First-principles data

We ran HSE06 on ZnAuYLa in P4mm, No. 99 and found that its calculated band gap is 0.0 eV.

We ran HSE06 on Sr3Ca3HfO8 in C2/m and found that its calculated band gap is 5.4 eV.

When WHfSi2C4 in P3m1, No. 156 is calculated with r2SCAN+SOC, the calculated band gap is 0.0 eV.

We ran HISS on ScLiSi2O6 in C2/c, No. 15 and found that its calculated band gap is 8.2 eV.

When La2Mg in Fmmm, No. 69 is calculated with PBEsol, the calculated band gap is 0.0 eV.

When the (001) surface of Ca8PtIn2 in C2/m (6.7 Å film) is calculated with r2SCAN, the calculated band gap is 0.0 eV.

We ran GAM on Ir4AgCu in Amm2 and found that its calculated band gap is 0.0 eV.

We ran r2SCAN on PuS in Fm-3m and found that its calculated band gap is 0.0 eV. In experiments on it, the band gap is 0.24 eV.

We ran HSE06 on a (100)-oriented surface of Sn2ZnY in P4/nmm, No. 129 (thickness t = 6.5 Å) and found that its calculated band gap is 0.0 eV.

When a (10-10)-oriented surface of BiCs2F6 in P-3m1, No. 164 (thickness t = 5.6 Å) is calculated with HSE06, the calculated band gap is 0.0 eV.

We ran HISS on the (110) surface of CoPt2Ni4 in C2/m (10.0 Å film) and found that its calculated band gap is 0.0 eV.

We ran PBEsol+D3(BJ) on a (010)-oriented surface of B4PAs2Sb in Cm, No. 8 (thickness t = 6.8 Å) and found that its calculated band gap is 0.4 eV.

When a (110)-oriented surface of ZnZr2Y in P4mm, No. 99 (thickness t = 4.6 Å) is calculated with PBEsol, the calculated band gap is 0.0 eV.

We ran HSE06 on a (001)-oriented surface of BeP2 in P2_1/c, No. 14 (thickness t = 10.3 Å) and found that its calculated band gap is 0.8 eV.

When Pt3NiAl4 in P4/mmm is calculated with r2SCAN+rVV10, the calculated band gap is 0.0 eV.

When a (100)-oriented surface of TiNi martensite (thickness t = 11.3 Å) is calculated with HSE06, the calculated band gap is 0.0 eV. Measurements on bulk TiNi (martensite, P21/m) find a band gap of 0 eV (metallic, no gap).

When Hg3ZnV12N2 in I4mm, No. 107 is calculated with r2SCAN, the calculated band gap is 0.0 eV.

We ran HSE06 on a (100)-oriented surface of ScCaSe2 in P4/nmm, No. 129 (thickness t = 6.0 Å) and found that its calculated band gap is 0.0 eV.

When a (11-20)-oriented surface of PdVS2 in P-6m2, No. 187 (thickness t = 7.7 Å) is calculated with HSE06, the calculated band gap is 0.0 eV.

We ran r2SCAN on MgHgZnTe3 in Cm and found that its calculated band gap is 1.3 eV.

We ran HSE06 on a (100)-oriented surface of CuAgLaGe2 in I-4m2, No. 119 (thickness t = 8.5 Å) and found that its calculated band gap is 0.0 eV.

When a (11-20)-oriented surface of ZnO in R3m, No. 160 (thickness t = 6.4 Å) is calculated with HSE06, the calculated band gap is 3.0 eV. In experiments on bulk ZnO (phase not stated), the band gap is 3.2 eV (near room temperature).

We ran HSE06 on Zn2Mg4Ba3Sb6 in P31m, No. 157 and found that its calculated band gap is 1.2 eV.

When a (100)-oriented surface of Cu2ErSi2 in I4/mmm, No. 139 (thickness t = 5.9 Å) is calculated with HSE06, the calculated band gap is 0.0 eV.